Crystal, Space group, Case, Functional, Remark, ⁶¹Ni anisotropic hyperfine interaction constant b (A∥ = a + 2b) [MHz]
diamond cubic Si, Fd-3m, "In on Si's site next to interstitial Ni, charge 0, spin 1/2, about Cs symmetry, nucleus: Ni with 5 Si at 2.27 to 2.37 Å and 1 In at 2.53 Å, part of the defect and with the most spin", r2SCAN on HSE06 geometries, "transition-metal guests' couplings missed their lab check; the orbital term is left out, and may be large", 22.9